First-principles data

At the DFT-HSE06 level, a Co-for-Si substitution (6-fold site) in benitoite-type BaSi4O9 (1 in 8) shows a ΔE_sub of 7.11 eV.